Formula & Space group & Case & Theory & Remark & Result \\
\hline
HgP2 & Pna2_1 & H in an interstitial position (H_i), in the growth regime where the defect forms most readily & r²SCAN with HSE06 band edges & - & defect formation energy ΔHD,q (q = +1, EF = EV) 0.40 eV; defect formation energy ΔHD,q (q = 0, EF = EV) 2.23 eV; defect formation energy ΔHD,q (q = -1, EF = EV) 2.91 eV \\
barium dititanate & Pnma & Ta-for-Ti substitution (TaTi), Wyckoff position 4c at (0.27, 0.25, 0.9), growth conditions giving the defect its lowest formation energy & r²SCAN with HSE06 band edges & further charges may be stable & defect formation energy ΔHD,q (q = +1, EF = EV) -3.39 eV; defect formation energy ΔHD,q (q = 0, EF = EV) 0.63 eV \\
CoAs2O6 & P-31m & (10-11) surface, ending in half a plane of Co over O & r²SCAN+U & - & local magnetic moment of the topmost Co atoms 2.49 Bohr magnetons \\
baddeleyite (zirconium oxide) & - & Sn-for-Zr substitution (SnZr), in the growth regime where the defect forms most readily & r²SCAN with HSE06 band edges & further charges may be stable & defect formation energy with EF halfway between the VBM and CBM 0.65 eV \\
(111) monoclinic aluminium niobate surface & - & O termination above NbO and Al & r2SCAN & - & tensile surface stress τ averaged over in-plane directions -0.7 N/m \\
Ba3Sb2S7 & C2/c & H in an interstitial position (H_i) & r²SCAN+rVV10 with HSE06 band edges & - & (+/-) CTL above the VBM 1.23 eV; (+/-) CTL below the CBM 1.55 eV \\
(101) BiIn3Te2 surface & I4/mmm & a half-occupied layer of Bi termination above In & r²SCAN+rVV10 & - & tensile surface stress τ averaged over in-plane directions 0.7 N/m \\
(110) inverse spinel zinc orthostannate surface & Imma & a half-occupied layer of Zn termination above ZnSnO4 & r2SCAN & - & surface energy γ 1.2 J m⁻² \\